{"compound": "BiScO3", "space_group": "R3c", "method": "PBEsol", "ρ [g cm⁻³]": 7.420, "average distance from each atom to its closest neighbor [Å]": 2.106, "unit-cell parameter a [Å]": 5.718, "c lattice constant [Å]": 14.32, "⟨d⟩ from the Sc site to its 6 NNs [Å]": 2.117}
{"compound": "Sc3PTe2", "space_group": "C2/c, #15", "method": "r²SCAN", "ρ [g cm⁻³]": 5.008, "average distance from each atom to its closest neighbor [Å]": 2.737, "unit-cell parameter a [Å]": 7.120, "unit cell dimension b [Å]": 12.05, "c lattice constant [Å]": 6.924, "angle between the a and c axes of the conventional cell [°]": 109.9}
{"compound": "GaHgInF6", "space_group": "P312, #149", "method": "r²SCAN", "ρ [g cm⁻³]": 5.438, "average distance from each atom to its closest neighbor [Å]": 2.044, "unit-cell parameter a [Å]": 5.769, "c lattice constant [Å]": 5.288, "⟨d⟩ from the Hg site to its 6 NNs [Å]": 2.330}
{"compound": "GaCuPdLa", "space_group": "R3m, #160", "method": "r²SCAN", "ρ [g cm⁻³]": 7.758, "average distance from each atom to its closest neighbor [Å]": 2.661, "unit-cell parameter a [Å]": 4.343, "c lattice constant [Å]": 14.88, "⟨d⟩ from the Ga site to its 6 NNs [Å]": 2.563}